Computed values

RPBE-D3(0) on r²SCAN+rVV10 geometries gives a single HCl molecule on unsupported monolayer h-BN with a naphthalene-shaped ten-atom nanopore whose 8 edge atoms are singly H-passivated (inequivalent top and bottom sides of the relaxed defect, top assigned to one of them by convention) (remark: r2SCAN+rVV10 missed its lab check on the few such cases measured) an adsorption energy (in its physisorption well on the upper side on the way in, negative if bound) of -0.271 eV.

RPBE on rescaled rev-vdW-DF2 geometries predicts that atomic phosphorus on Cu(100) (P at 1.7 at./nm², strongest binding site) (remark: the same calculation in rev-vdW-DF2 missed its lab check on pure metals) has a P adsorbate formation energy relative to PH$_{3}$(g) less 3/2 H$_{2}$(g) (negative means exothermic) of -0.71 eV.

RPBE on rescaled rev-vdW-DF2 geometries predicts that atomic sulfur on Nb(110) (S at 1.6 at./nm², strongest binding site) (remark: the same calculation in rev-vdW-DF2 missed its lab check on pure metals) has a ΔE_S = E(S*) − E(*) − [E(H$_{2}$S, gas) − E(H$_{2}$, gas)] of -2.90 eV.

BEEF-vdW on rescaled rev-vdW-DF2 geometries gives atomic F on the Si-terminated hexagonal MoSi2(10-11) surface (F at 1.4 at./nm², strongest binding site) (remark: the same calculation in rev-vdW-DF2 missed its lab check on pure metals) a ΔE$_{ads}$(F) referenced to HF(g) − ½ H$_{2}$(g), exothermic negative of -1.21 eV.

ωB97M-V//r²SCAN+rVV10 predicts that the reaction As2(g) → As2* (adsorption of a growth species) on clean InAs(110) (1.57 nm² cell) (remark: not checked against measurements; includes a rearrangement of the surface) has an energy of the adsorbed system relative to the separated surface and adsorbate of -0.92 eV.

HSE06-D3(BJ) on r²SCAN+rVV10 geometries gives a single NO molecule on freestanding graphene with a pore formed by removing one six-carbon ring and substituting O for the 6 edge atoms (remark: r2SCAN+rVV10 missed its lab check on the few such cases measured) an adsorption energy (in its physisorption well on the way in, negative if bound) of -0.088 eV and an adsorption energy (in its physisorption well on the way out, negative if bound) of -0.090 eV.

BEEF-vdW on rescaled rev-vdW-DF2 geometries predicts that atomic hydrogen on W(100) (H at 1.2 at./nm², strongest binding site) (remark: the same calculation in rev-vdW-DF2 missed its lab check on pure metals) has a reaction energy for 1/2 H$_{2}$(g) → H(ads) (negative means exothermic) of -0.79 eV.

rev-vdW-DF2 gives atomic Cl on the Mo(100) surface (1.3 Cl atoms/nm², most stable site) (remark: this method missed its lab check on pure metals) a ΔE$_{ads}$(Cl) referenced to HCl(g) − ½ H$_{2}$(g), exothermic negative of -2.29 eV.

rev-vdW-DF2 on r²SCAN+rVV10 geometries gives one He atom on free-standing graphene with a divacancy rebuilt as three pentagons and three heptagons (remark: r2SCAN+rVV10 missed its lab check on the few such cases measured) a ΔE$_{ads}$ in the physisorption well (negative when bound) of -0.022 eV.

r²SCAN+rVV10 on rescaled rev-vdW-DF2 geometries predicts that atomic Cl on the Si/Ti-terminated C54-TiSi2(131) surface (cell axes ordered a < b < c, 1.4 Cl/nm², global-minimum site) (remark: the same calculation in rev-vdW-DF2 missed its lab check on pure metals) has a ΔE$_{ads}$(Cl) referenced to HCl(g) − ½ H$_{2}$(g), exothermic negative of -2.08 eV.

BEEF-vdW on rescaled rev-vdW-DF2 geometries predicts that atomic O on the TiN(100) surface (O at 1.4 at./nm², strongest binding site) (remark: the same calculation in rev-vdW-DF2 missed its lab check on pure metals) has a ΔE_O = E(O*) − E(*) − [E(H$_{2}$O, gas) − E(H$_{2}$, gas)] of -0.65 eV.

BEEF-vdW on rescaled rev-vdW-DF2 geometries predicts that atomic carbon adsorbed on the Al–Ru-terminated (110) surface of RuAl (C at 1.3 at./nm², strongest binding site) (remark: the same calculation in rev-vdW-DF2 missed its lab check on pure metals) has an adsorption energy E$_{ads}$ of C referenced to CH$_{4}$(g) − 2 H$_{2}$(g) (negative when exothermic) of 1.37 eV.

RPBE//r²SCAN+rVV10 predicts that the reaction GaH(g) → GaH* (adsorption of a growth species) on H-covered InN(0001) with a 2×2 N-adatom reconstruction (A = 1.30 nm² per surface cell) (remark: not checked against measurements; a bond of the slab itself opens) has an energy of the adsorbed system relative to the separated surface and adsorbate of -1.84 eV.

r²SCAN+rVV10 on rescaled rev-vdW-DF2 geometries predicts that atomic S on the Ti(0001) surface (1.9 S atoms/nm², most stable site) (remark: the same calculation in rev-vdW-DF2 missed its lab check on pure metals; magnetic, but relaxed without spin) has a ΔE_S = E(S*) − E(*) − [E(H$_{2}$S, gas) − E(H$_{2}$, gas)] of -3.73 eV.

BEEF-vdW on rescaled rev-vdW-DF2 geometries predicts that atomic hydrogen adsorbed on the Si–Ti-terminated (210) surface of TiSi (axes b < c < a, 1.0 H atoms/nm², most stable site) (remark: the same calculation in rev-vdW-DF2 missed its lab check on pure metals) has a reaction energy for 1/2 H$_{2}$(g) → H(ads) (negative means exothermic) of -0.09 eV.

r²SCAN+rVV10 on rescaled rev-vdW-DF2 geometries predicts that atomic sulfur on Ta(110) (S at 1.6 at./nm², strongest binding site) (remark: the same calculation in rev-vdW-DF2 missed its lab check on pure metals) has a ΔE_S = E(S*) − E(*) − [E(H$_{2}$S, gas) − E(H$_{2}$, gas)] of -3.68 eV.